First-principles data

compound	symmetry	case	functional	result
cubic Au1 In1 Ti1	F-43m, No. 216	-	PET-OMAD-S+D3(BJ) (machine-learned potential)	VRH shear modulus G 52.22 GPa; Young's modulus (Voigt–Reuss–Hill average) 137.8 GPa; elastic stiffness constant C11 178.1 GPa; elastic stiffness constant C12 101.0 GPa; elastic stiffness constant C44 63.98 GPa; VRH Poisson's ratio 0.319
trigonal Au1 Rh1 Sn2	P-3m1, No. 164	-	rMS-RPBEl	D(E) averaged from about 0.2 eV below to about 0.2 eV above E_F 0.422 states/eV per atom
Zn6SeTe5	R3	-	DD-PBE0	theoretical minimum direct band gap 1.893 eV
Fe7Ga	I4/mmm	-1.5% biaxial strain in the (110) plane	DFT (PBEsol)	theoretical band gap E_g 0.00 eV